Computed values

Calculations on (Y, Ta) co-doped monoclinic HfO2 (P21/c) with 12.5% Y and 12.5% Ta on the cation sites (relaxed lattice parameters and positions (zero stress), one Hf24Y4Ta4O64 SQS, no configurational averaging) with r²SCAN+rVV10 yield a monoclinic angle of 99.1 degrees and a cell volume per cation of 34.56 Å³.
Calculations on the gas-phase reaction Al(CH3CH(CH2)CH3)2(N(CH3)2) → Al(CH3CH(CH2)CH3)(CH3CHCH2)(N(CH3)2) + CH3 with optB88-vdW//PBE0-D3(BJ) (remark: not checked against measurements) yield an enthalpy of reaction at 298 K of 310.1 kJ mol⁻¹.
With PBEsol (partly with r²SCAN force constants) + T-matrix and Boltzmann transport, we obtain for substitutional chlorine on the oxygen site in MgO (charge state +1, free-carrier scattering neglected) (remark: the same calculation in r2SCAN missed its lab check on dopants that give free carriers; the defect's scattering is probably a little low) a phononic thermal conductivity at room temperature with 1 × 10¹⁷ defects per cubic centimeter of 54.2 W/(m K), a lattice thermal conductivity (LTC) with 1 × 10^18 defects/cm^3 at room temperature of 54.0 W/(m K), a k_L (300 K, defect conc. 1e19 cm⁻³) of 52.4 W/(m K), a κ_latt(300 K) at a defect concentration of 1×10²⁰ cm⁻³ of 43.1 W/(m K) and a lattice part of the thermal conductivity at room temperature with 1 × 10²¹ defects per cm³ of 25.0 W/(m K).
Calculations on SiHMe3 adsorbed on Ge(100)-(2×1), with one H on each dimer atom (molecular adsorbate, areal density 0.78 nm⁻²) with r²SCAN+rVV10 (remark: not checked against measurements) yield a ΔE_ads (negative means binding) of -0.30 eV.
Calculations on monoclinic (P21/c) ZrO2 with Ta on 3.12% of cation sites and N on 1.56% of anion sites (relaxed lattice parameters and positions (zero stress), one Zr31TaO63N SQS, no configurational averaging) with PBEsol (remark: not checked against measurements) yield an average high-frequency dielectric constant ε_∞ of 5.40.
With r2SCAN, we obtain for the oxygen self-interstitial in sapphire (Al2O3) (total magnetic moment 1 μB for q = +1 and 0 μB for q = 0) (remark: from an extrapolated curve; such values missed their lab check) a relaxation energy in charge state +1, from the equilibrium geometry of charge state 0 of 1.26 eV and a HR factor, q = +1, starting at the q = 0 geometry of 25.
With PBEsol on r²SCAN geometries, we obtain for interstitial Ru in amorphous HfSiO4 (mean of per-cell minimum-energy sites) (remark: not checked against measurements; a learned potential made the glass; this method may prefer other sites) a (+3/+2) thermodynamic transition level above the valence band edge of 1.45 eV, a (+2/+1) thermodynamic transition level above the valence band edge of 2.01 eV and a (+1/0) thermodynamic transition level above the valence band edge of 2.33 eV.
Calculations on a Ta atom (in C8H24N4Ta; bonded to 4 N, and to 3 Ru of the surface) of the adsorbed product of the step Ta(NMe2)5 → Ta(NMe2)4* + NMe2* on clean Ru(0001) (at a coverage of 0.99/nm²) with r²SCAN on r²SCAN+rVV10 geometries (remark: the product may have lower forms) yield an initial-state Bader charge of Ta (no core hole) of 2.11 e, a Bader charge on Ta in the core-hole state, including the charge of the hole of 1.64 e and an increase in the adsorbate's Bader electron population with the core hole (an overestimate of the charge transfer) of 1.18.
With B2GP-PLYP-D3(BJ)//ωB97X-D3(BJ), we obtain for the reaction ReO3(NH2)(g) + e⁻ → ReO2(NH2)⁺(g) + O⁻(g) + e⁻ (remark: not checked against measurements) a 0 K thermochemical threshold energy of 13.50 eV.
Calculations on a shorted capacitor of tetragonal (P4mm) KNbO3 (001) between Au(001) electrodes (17 cation planes thick, ending in NbO2, fcc Au strained to fit the film, abrupt single-domain model, planes counted from the interface that the polarization points away from) with r²SCAN+rVV10 (remark: not checked against measurements) yield an out-of-plane polar displacement of cations relative to anions in cation layer 7 of 0.12 Å, an out-of-plane polar displacement of cations relative to anions in cation layer 8 of 0.07 Å, an out-of-plane polar displacement of cations relative to anions in cation layer 9 of 0.10 Å, an out-of-plane polar displacement of cations relative to anions in cation layer 10 of 0.05 Å, an out-of-plane polar displacement of cations relative to anions in cation layer 11 of 0.06 Å and an out-of-plane polar displacement of cations relative to anions in cation layer 12 of 0.03 Å.
Calculations on the reactant complex of the gas-phase ligand exchange Co(tmeda)Cl2 + AlH3 → CoH(tmeda)Cl + AlH2Cl (quartet; tmeda: tetramethylethylenediamine) with ωB97M-V//ωB97X-D3(BJ) (remark: not checked against measurements) yield a ΔH(298 K) relative to separated reactants of -96.2 kJ mol⁻¹.
With rev-vdW-DF2//r²SCAN+rVV10, we obtain for the reaction SiCl2(g) + Cl* → SiCl3* (insertion in a surface bond) at a surface Si atom on Cl-passivated Si(001)-(2×1) with one P atom immediately below the reaction site (2.36 nm² simulation cell) (remark: not checked against measurements) an activation barrier from the start of the path of 0.20 eV, an apparent activation energy (TS relative to the separated reactants) of -0.06 eV, a reverse reaction barrier of 1.12 eV and an overall activation energy, largest rise from any state to a later one of 0.25 eV.
Calculations on a cobalt substitutional in Si (charge -1, spin 1, about Cs symmetry, nucleus: Si with 1 Co at 2.33 Å and 3 Si at 2.34 to 2.37 Å, 2.33 Å from the atom with the most spin) with DD-PBE0 on HSE06 geometries yield a spin-up minus spin-down electron count in the atom's Voronoi cell of -0.026 electrons.
With DD-PBE0 on HSE06 geometries, we obtain for the oxygen self-interstitial next to substitutional arsenic on the silicon site in alpha-quartz SiO2 (P3221) (charge 0, spin 1/2, about C1 symmetry, nucleus: Si with 4 O at 1.60 to 1.61 Å, 3.57 Å from the atom with the most spin) (remark: the isotropic part lacks core polarization) an isotropic hyperfine constant a(²⁹Si) of 2.02 MHz and a b(²⁹Si) (A∥ = a + 2b) of -0.28 MHz.
With scalar-relativistic MP2, we obtain for an isolated Tc⁰–Rh⁰ atom pair (lowest-energy state found, with respect to the isolated atoms) (remark: not checked against measurements) an energy relative to the separated atoms at R = 1.1 Å of 110.2 eV, an energy relative to the separated atoms at R = 1.2 Å of 64.51 eV and an energy relative to the separated atoms at R = 1.3 Å of 36.20 eV.
With rev-vdW-DF2, we obtain for SiCl4 on the (0001) surface of cobalt a ΔZPVE on adsorption of 0.01 eV, a total net Bader charge summed over the adsorbate atoms of -0.05 e, a ΔWF on adsorption, 0.85 nm² per adsorbate of -0.46 eV and an ω_max of the adsorbate (harmonic) of 595 cm⁻¹.
With rev-vdW-DF2, we obtain for subsurface interstitial B under the Si-terminated C54-TiSi2(111) surface (axes a < b < c, 1.5 B atoms/nm², most stable site up to 2.15 Å deep) (remark: the clean surface is partly reconstructed) a h_B above the clean-surface top atomic plane of -2.16 Å, a distance from the boron atom to its nearest silicon neighbor of 1.99 Å and a partial charge on B from Bader analysis of -1.78 e.
Calculations on the gas-phase protolysis Ir(acac)(cod) + N2H4 → Ir(NH2NH)(cod) + Hacac (Hacac: acetylacetone (enol), acac: acetylacetonate, cod: 1,5-cyclooctadiene) with PW6B95-D3(BJ)//ωB97X-D3(BJ) (remark: the same calculation in ωB97M-V missed its lab check on activation energies; the saddle lies below the separated products) yield a singlet TS enthalpy relative to isolated reactants (T = 298 K) of 77.5 kJ mol⁻¹.
With scalar-relativistic r²SCAN, we obtain for an isolated pair of neutral P and Hg atoms (lowest electronic state found, the interaction energy over the bare nuclei's repulsion) (remark: not checked against measurements) a V(r)/[Z₁Z₂e²/(4πε₀r)] at a separation of 2 Å of 0.000150, a V(r)/[Z₁Z₂e²/(4πε₀r)] at a separation of 2.2 Å of 4.68e-05, a V(r)/[Z₁Z₂e²/(4πε₀r)] at a separation of 2.4 Å of -9.59e-06 and a V(r)/[Z₁Z₂e²/(4πε₀r)] at a separation of 2.6 Å of -2.76e-05.
With RPBE//rev-vdW-DF2, we obtain for CH3C* + O* → CH2C* + OH* on Ir(211) (remark: not checked against measurements) an energy change of the surface reaction, each species adsorbed on its own of 0.24 eV.
Calculations on interstitial Cu at the prismatic stacking fault on (11-20) in ZnO (P63mc) (with a shift of 1/2[1-101], charge +1) with PBEsol on r²SCAN geometries (remark: not checked against measurements) yield a minimum segregation energy over the fault sites (E_seg < 0 when bound) of -1.439 eV.
With PBE0-D3(BJ)/SMD//B3LYP-D4, we obtain for the aqueous cleavage of the Si-O bond of Si(OH)F2-OSi(OH)3 (a cluster model of SiO2) by F⁻ (3 further explicit waters, etchant at 1 mol/L, associative path) (remark: this method missed its lab check) a free energy of the pre-reaction complex with respect to the isolated reactants at 25 °C of -18.7 kJ mol⁻¹, a relative Gibbs energy of TS1 (Si-F formation, 25 °C, separated reactants taken as zero) of 9.4 kJ mol⁻¹, a Gibbs free energy of the first intermediate (adduct) relative to the separated reactants at 25 °C of -25.3 kJ mol⁻¹, a G(TS2) − ΣG(isolated reactants) for the Si–O bond-forming step at 25 °C of 15.8 kJ mol⁻¹, a second-intermediate free energy referenced to the free reactants (adduct, 25 °C) of 12.1 kJ mol⁻¹ and a free-energy change from the separated reactants to the third transition state at 25 °C (breaking of the Si-O bond and transfer of 3 H) of 45.3 kJ mol⁻¹.
With HISS, we obtain for an O vacancy with added H and F near the interface of amorphous HfO2 on amorphous InGa3Zn2O8 (0.2 Å into the amorphous HfO2 from interface 1) (remark: one site in one model; includes a wider rearrangement of the stack; a lower structure may be missing; not checked against measurements) a passivation reaction energy (negative if exothermic) exchanging atoms with H2 molecules and F2 molecules, Fermi level at mid-gap of amorphous InGa3Zn2O8 of -4.57 eV and a passivation reaction energy (negative if exothermic) from HF (Fermi level at mid-gap of amorphous InGa3Zn2O8) of -1.53 eV.
Calculations on MoP2 (Cmc21) (r2SCAN structure, axes a < c < b) with LAK + Boltzmann transport with a constant mean free path (remark: the same calculation in r2SCAN missed its lab check; a component's sign depends on the scattering that is assumed; so anisotropic that a polycrystal's value can lie far from the mean) yield an ordinary R_H at 295 K (H ∥ a, low-field limit, negative if electron-like) of -15.0 ×10⁻¹⁰ m³/C, an ordinary low-field Hall coefficient R_H for B ∥ b at 295 K (negative for electrons) of 8.66 ×10⁻¹⁰ m³/C, a weak-field ordinary Hall constant at 295 K for a c-axis field (positive if hole-like) of -21.6 ×10⁻¹⁰ m³/C and a 295 K ordinary Hall coeff. (low field, avg. over directions, − for electrons, + for holes) of -9.34 ×10⁻¹⁰ m³/C.